monoclinic Bi2CS (space group Cm, #8) was studied in SevenNet-l3i5 (machine-learned potential) (remark: doubtful: this method may have relaxed the cell to another structure than the given one), where its lowest q = 0 optical phonon frequency ν_opt (minus sign if imaginary) equals 67.42 cm⁻¹. Within DFT (PBE), tetragonal TiPtSi2 (space group P4/mmm, #123) is found to have a lowest q = 0 optical phonon frequency ν_opt (minus sign if imaginary) of 49.17 cm⁻¹. Within DFT-LDA, rhombohedral In2SeS (space group R3m, #160) (-1.5% axial strain in the [0001] direction) is found to have a lowest q = 0 optical phonon frequency ν_opt (minus sign if imaginary) of 43.46 cm⁻¹. cubic TaMo (space group Pm-3m, #221) (sheared by +5.4% between the [001] and [110] axes) was studied in PET-OMat-S (machine-learned potential), where its lowest q = 0 optical phonon frequency ν_opt (minus sign if imaginary) equals 215.9 cm⁻¹. Within PET-OMat-S (machine-learned potential), orthorhombic Pb2Si2CGe3 (space group Amm2, #38) is found to have a lowest q = 0 optical phonon frequency ν_opt (minus sign if imaginary) of 15.45 cm⁻¹. Within PBE+D3, rocksalt NaI (-4.5% axial strain in the [111] direction) is found to have a lowest q = 0 optical phonon frequency ν_opt (minus sign if imaginary) of 124.8 cm⁻¹. Within DFT (PBEsol), rhombohedral MgZnO2 (space group R3m, #160) (biaxially strained by -0.75% in the (10-10) plane) is found to have a lowest q = 0 optical phonon frequency ν_opt (minus sign if imaginary) of 113.3 cm⁻¹. Within DFT (PBE), trigonal LiBSe2 (space group P3m1, #156) is found to have a lowest q = 0 optical phonon frequency ν_opt (minus sign if imaginary) of 39.33 cm⁻¹.